elemental silicon, Li_{i}–Au_{Si} complex, charge +1, spin 3/2, about C3v symmetry, nucleus: Si with 4 Si at 2.34 to 2.35 Å, 6.08 Å from the atom with the most spin, mean of 3 alike by DD-PBE0 on HSE06 geometries (remark: the ground state is unsure; the isotropic part lacks core polarization) → ²⁹Si isotropic hyperfine coupling constant -3.65 MHz, b(²⁹Si) (A∥ = a + 2b) -1.47 MHz
4H-carborundum (P6_3mc, hexagonal), pair made of substitutional vanadium on the silicon site and substitutional chlorine on the carbon site, 4H polytype, charge -1, spin 3/2, on the hexagonal site of C and the hexagonal site of Si, about Cs symmetry, nucleus: Si with 4 C at 1.84 to 1.91 Å, 2.78 Å from the atom with the most spin by HSE06 (remark: the isotropic part lacks core polarization) → ²⁹Si isotropic hyperfine coupling constant -9.35 MHz, b(²⁹Si) (A∥ = a + 2b) 0.75 MHz
beta-Si3N4 (P63/m), Rh on Si's site, charge -2, spin 3/2, about Cs symmetry, nucleus: Si with 4 N at 1.64 to 1.76 Å, 3.08 Å from the atom with the most spin, mean of 2 alike by DD-PBE0 on HSE06 geometries (remark: the isotropic part lacks core polarization) → ²⁹Si isotropic hyperfine coupling constant -4.20 MHz, b(²⁹Si) (A∥ = a + 2b) 0.45 MHz
zinc-blende SiGe (F-43m), Cr on Si's site, an ordered alloy, charge -1, spin 3/2, about C3v symmetry, nucleus: Si with 4 Ge at 2.40 to 2.41 Å, 3.91 Å from the atom with the most spin, mean of 6 alike by DD-PBE0 on HSE06 geometries (remark: may be spin-contaminated; the isotropic part lacks core polarization) → ²⁹Si isotropic hyperfine coupling constant -5.56 MHz, b(²⁹Si) (A∥ = a + 2b) 0.24 MHz
low quartz (silicon(IV) oxide), Sn_{Si}–S_{O} complex, charge -1, spin 1/2, about C1 symmetry, nucleus: Si with 4 O at 1.57 to 1.63 Å, 3.37 Å from the atom with the most spin by r2SCAN on HSE06 geometries (remark: the isotropic part lacks core polarization) → ²⁹Si isotropic hyperfine coupling constant -9.26 MHz, b(²⁹Si) (A∥ = a + 2b) -0.48 MHz